First-principles data

GaLa3O in #221; RPA on RPBE's orbitals, for r²SCAN+rVV10's lowest face; γ_RPA: 1.04 J/m^2
NaCl-type PaP; RPA on RPBE's orbitals, for r²SCAN's lowest face; γ_RPA: 1.61 J/m^2
zinc-blende BiGa in #216; RPA on RPBE's orbitals, for r²SCAN+rVV10's lowest face; γ_RPA: 0.53 J/m^2
Al2PdLi in #225; RPA on RPBE's orbitals, for r²SCAN's lowest face; γ_RPA: 1.30 J/m^2
WC-type NbN in #187; RPA on RPBE's orbitals, for r²SCAN+rVV10's lowest face; γ_RPA: 3.16 J/m^2
L12 Al3Ti in #221; RPA on RPBE's orbitals, for r²SCAN's lowest face; γ_RPA: 1.12 J/m^2
TiGeSe in #129; RPA on RPBE's orbitals, for r²SCAN's lowest face; γ_RPA: 0.55 J/m^2
LuRbSe2 in #166; RPA on RPBE's orbitals, for r²SCAN's lowest face; γ_RPA: 0.42 J/m^2